Task: estimate the Boltzmann equation in PET-MAD, on a structure that the potential relaxed and DFT didn't result for dititanium carbide (Fd-3m) (temperature: 300) (remark: without scattering by electrons; metallic, and in good metals electrons carry most of the heat; the lattice part leaves out scattering by electrons, so may be too high).
Answer: κ<sub>lat</sub> along the b axis at 300 K from the phonon Boltzmann equation with a machine-learned potential 28.12 W/(m·K) and lattice contribution to the c-axis thermal conductivity at 300 K from Boltzmann transport theory with a machine learning potential (MLP) 28.12 W/(m·K)